Computed values

According to PBEsol, Ir21B6Sn2 [Fm-3m, cubic] (P = 10 GPa) has a D(E) averaged from about 0.4 eV below to about 0.4 eV above E_F of 0.634 states/eV per atom.
According to GAM, In6AlP5Sb2 [R3m, rhombohedral] (remark: doubtful: it includes the strain energy of another functional's geometry) has a ΔH_f of 0.1 eV atom⁻¹.
At the r2SCAN level, magnesium vanadium tantalum nitride (Mg2VTaN4) [P2/m, monoclinic] shows a magnetization M of 0.0 Bohr magnetons per atom.
At the v2-sregTM level, Ti2HfMoC4 [C2/m] shows a D(E) averaged from about 0.2 eV below to about 0.2 eV above E_F of 0.331 states/eV per atom.
According to MN15-L, bcc Sb (P = 4 GPa) has a D(E) averaged from about 0.2 eV below to about 0.2 eV above E_F of 0.576 states/eV per atom and a mean Fermi velocity ⟨v_F⟩ of 15.35 10⁵ m/s.
Measurements on LaFeO3 (orthorhombic perovskite, Pbnm, Pnma) find a density of 6.705 g/cm³ (powder, XRD Rietveld refinement). According to PBEsol, lanthanum iron oxide (LaFeO3) [Imma, orthorhombic] has a calculated density of 6.828 g/cm³, a nearest-neighbor distance averaged over all atoms of 2.060 Å, a length of lattice vector a of 5.473 Å, a unit cell dimension b of 7.771 Å, a c lattice constant of 5.552 Å and a Fe-site bond length averaged over the 6 nearest neighbours of 1.988 Å.
At the GW (G0W0@PBE) level, scandium gallium aluminum nitride (ScGaAlN3) [P3m1, trigonal] shows a calculated band gap E_g of 2.5 eV.
According to MACE-MPA-0 (machine-learned potential), the Al-Fe-Cu compound Al2FeCu2 [I4/mmm, tetragonal] has a B_0 of 153 GPa.
At the PBEsol level, the Ag-In-Sn compound Ag3In2Sn3 [R-3m, rhombohedral] shows a mean atomic volume of 22 Å3/atom.
At the r2SCAN+rVV10 level, manganese mercury selenide (MnHg3Se4) [P-43m, cubic] shows a magnetization M of 0.6 Bohr magnetons per atom.
According to HSE06, Mg2Mn2S3Se [Cm, monoclinic] (+3% strain along the [001] axis, no transverse cell relaxation) has a nearest-neighbor distance averaged over all atoms of 2.481 Å, a distance from manganese to the closest atom in its first coordination shell of 2.467 Å and a longest center-to-vertex distance in the Mn coordination polyhedron of 2.553 Å.
At the LDA level, SiN [Pnnm, orthorhombic] (P = 8 GPa) shows a mean atomic volume of 11 Å3/atom.
At the r2SCAN+D3(BJ)-ATM level, Si2H8NO2P [P2_1/c, monoclinic] shows a conduction-band effective mass of 1.31 mₑ.
At the r2SCAN level, WCrMn [Imma] shows a D(E) averaged from about 0.2 eV below to about 0.2 eV above E_F of 1.307 states/eV per atom.
At the r2SCAN level, mercury telluride (HgTe) [P6_3/mmc, hexagonal] (P = 2 GPa) (remark: doubtful: it relaxed to a cell whose proportions differ from the given one's by over 8%) shows a D(E) averaged from about 0.2 eV below to about 0.2 eV above E_F of 0.484 states/eV per atom and a mean Fermi velocity ⟨v_F⟩ of 2.464 10⁵ m/s.
At the PBEsol level, SiGe [P-6m2] (+1.5% biaxial strain in the (10-10) plane, other dimensions held) shows an elastic strain energy of 5.929 meV per atom and a mean in-plane stress (negative in compression) of 2.876 GPa.
At the PBEsol level, yttrium scandium aluminum nitride (YSc2Al3N6) [Cm, monoclinic] shows a ΔH_f of -1.5 eV atom⁻¹.
According to rev-vdW-DF2, SiCl3 [R-3, rhombohedral] (P = 1.5 GPa) has a mean atomic volume of 25 Å3/atom.
According to r2SCAN+D3(BJ), alpha-O (P = 1.5 GPa) has a mean atomic volume of 15 Å3/atom.
According to HSE06, Ag2FeCuBi2O8 [P-4, tetragonal] has a magnetization M of 0.2 Bohr magnetons per atom.
At the OFR2 level, C12H16NiO2S8 [P-1, triclinic] (remark: doubtful) shows a directionally averaged hole effective mass (harmonic mean) of 1.776 mₑ.
According to optB88-vdW, W2Cu5Pt7Au2 [I-42m] (remark: doubtful: it includes the strain energy of another functional's geometry) has a ΔH_f of -0.1 eV atom⁻¹.
According to PET-OMAD-S (machine-learned potential), AgZn5 [P-62m] has a G_Hill of 40.38 GPa, a modulus of elasticity (Hill average) of 107.5 GPa, a C11 of 156.0 GPa, a C12 of 82.15 GPa, a C13 of 83.39 GPa and a C33 of 148.3 GPa.
At the TASK level, Se2S [P1, triclinic] shows a conduction-band effective mass of 0.59 mₑ.
According to MACE-MPA-0 (machine-learned potential), Sr2Si3O8 [C2/m, monoclinic] (remark: without LO-TO splitting) has a highest-frequency Γ mode without LO–TO splitting of 769 cm-1.
According to r2SCAN, tantalum tungsten germanide (Ta2W3Ge) [Cmmm, orthorhombic] has a mean atomic volume of 16 Å3/atom.
According to rev-vdW-DF2, Ti2Pt3S4Se6 [P3m1, trigonal] (P = 4 GPa) has a D(E) averaged from about 0.4 eV below to about 0.4 eV above E_F of 0.401 states/eV per atom.
At the LDA level, Pb2SeS [P4/mmm] shows a mean atomic volume of 26 Å3/atom.
According to PBEsol, niobium boride (Nb5B6) [Cmmm, orthorhombic] (biaxial ε_∥ = -0.8%, (100) plane) has a mean atomic volume of 10 Å3/atom.
Experimentally, unstrained ZnSe (zincblende, F-43m) has an electron mass of 0.14 m_e. According to MGGAC, wurtzite ZnSe [P63mc] (-1.5% uniaxial strain along [1-100]) has a conduction-band effective mass of 0.17 mₑ.
According to PBEsol, the Mn-Cu-Hg compound MnCu4Hg5 [P4/mmm, tetragonal] (biaxial ε_∥ = +1.2%, (001) plane) has a magnetization M of 0.4 Bohr magnetons per atom.
At the PBEsol level, potassium zirconium tantalum nitride (K2ZrTaN6) [P4/mmm, tetragonal] (P4/mmm configuration, 33% heteroatomic pairs) shows a mean atomic volume of 15 Å3/atom.